First-principles data

* monoclinic Ca2PdGe2 (space group C2/m, #12): r2SCAN meta-GGA plasma frequency 3.28 eV, rms Fermi velocity 5.06 ×10⁵ m/s, resistivity times mean free path 24.7 ×10⁻¹⁶ Ω m², lowest plasma frequency 1.98 eV, highest plasma frequency 4.22 eV, resistivity times mean free path along best axis 15.4 ×10⁻¹⁶ Ω m²
* monoclinic RbCoVSe3 (space group P2_1/m, #11): r2SCAN meta-GGA electron mass (along b) 5.6 m_e
* trigonal Zn2Al7 (space group P-31m, #162): r2SCAN meta-GGA plasma frequency 10.84 eV, rms Fermi velocity 14.3 ×10⁵ m/s, resistivity times mean free path 6.25 ×10⁻¹⁶ Ω m², lowest plasma frequency 10.74 eV, highest plasma frequency 10.89 eV, resistivity times mean free path along best axis 6.20 ×10⁻¹⁶ Ω m²
* CoPt3O8 (space group R-3m): r²SCAN+rVV10 electron density of states mass 10 m_e, effective density of conduction states at 300 K 8.3e+20 per cm³, distance to the next conduction band of its spin 0.96 eV, hole mass 2.6 m_e, hole density of states mass 5.4 m_e, effective density of valence states at 300 K 3.2e+20 per cm³
* tetragonal FePd2Pt5 (space group I4/mmm, #139): r2SCAN meta-GGA states at the Fermi level 0.79 per eV per atom
* tetragonal VCo2Ni (space group P4/mmm, #123): r2SCAN meta-GGA electrons per atom (filled shells, V 3d) 3.9, band centre from the Fermi level (filled shells, V 3d) -3.04 eV, electrons per atom (filled shells, Co 3d) 7.8, band centre from the Fermi level (filled shells, Co 3d) -2.61 eV, electrons per atom (filled shells, Ni 3d) 8.8, band centre from the Fermi level (filled shells, Ni 3d) -2.68 eV
* Y2Zn (space group Pnma): r2SCAN meta-GGA interband ε2 (3 eV) 12, interband ε2 (5 eV) 4.8
* rhombohedral LaNiPtZn (space group R3m, #160): r2SCAN meta-GGA elastic constant (C11) 147 GPa, elastic constant (C12) 60.5 GPa, elastic constant (C13) 66.3 GPa, elastic constant (C33) 137 GPa, elastic constant (C44) 22.5 GPa, elastic constant (C14) 0.5 GPa
* Y2Rh3ZnSi4 (space group P-4m2): r2SCAN meta-GGA field gradient Vzz (Y) 4.11 ×10²¹ V/m², field gradient's asymmetry (Y) 0.38, field gradient Vzz (Zn) -0.13 ×10²¹ V/m², field gradient's asymmetry (Zn) 0.00, quadrupole coupling size (Zn) 0.397 MHz, highest NQR line (Zn) 0.119 MHz
* Pt3Ga (space group I4/mcm): r2SCAN meta-GGA field gradient Vzz (Ga) -3.93 ×10²¹ V/m², field gradient's asymmetry (Ga) 0.00, quadrupole coupling size (Ga) 16.2 MHz, highest NQR line (Ga) 8.12 MHz
* Hf2Ni3Si4 (space group Cmce): r2SCAN meta-GGA shear modulus 104 GPa, Young's modulus 265 GPa, Poisson ratio 0.27, density 8.98 g/cm³, hydrostatic bulk modulus 192 GPa, universal anisotropy index 0.07
* rhombohedral SrCuAu4In2 (space group R-3m, #166): r2SCAN meta-GGA colour CIELAB (L*) 85, colour CIELAB (a*) 3, colour CIELAB (b*) 5, colour CIELAB (C*) 6
* tetragonal Mg4Pd3Ga (space group P4/mmm, #123): r2SCAN meta-GGA (remark: metallic, and in good metals electrons carry most of the heat) bulk over shear modulus 2.88, longitudinal sound speed 4.54 km/s, transverse sound speed 2.21 km/s, mean sound speed 2.48 km/s, Debye temperature 292 K, minimum lattice thermal conductivity 0.78 W/(m K)
* cubic Ra2LaIrO6 (space group Fm-3m, #225): r2SCAN meta-GGA magnetic moment 0.20 μB/atom
* monoclinic C11H14BrKN4O2Pt (space group C2/m, #12): HSE06 hybrid DFT computed least direct gap 3.91 eV, computed band gap with spin-orbit coupling 3.77 eV, computed least direct gap with spin-orbit coupling 3.81 eV
* rhombohedral NiCr15O24 (space group R3, #146): HSE06 hybrid DFT sizes of the largest moments within atomic spheres (Cr) 2.43 μB, sizes of the largest moments within atomic spheres (Ni) 1.51 μB